Calculated properties

[PBEsol ΔSCF on r2SCAN+rVV10 geometries] diamond(100)-2×1, clean, symmetric-dimer model, B atom (in BCl2; bonded to 2 Cl, and to C of the surface) of reacted BCl3 (split into BCl2 (on C) and Cl (on C)), coverage 0.99 per nm² (remark: not checked against measurements; other products may be lower; less sure, as electrons probably drifted into a level that the hole pulls down): E_B(B 1s) − E_B(B 1s of B bonded to 3 Cl in gas-phase BCl3) = -2.49 eV